Q: What does rev-vdW-DF2 give for the reaction PH2* → PH* + H* on Si-terminated IrSi(011) (axes b < a < c)?
A: The P-H distance in the transition state (breaking bond) is 1.86 Å, the magnitude of the transition state's imaginary frequency (rigid slab) is 796 cm-1, the net Bader charge on the adsorbate in the transition state is -0.23 e and the zero-point correction to the forward barrier is -0.13 eV.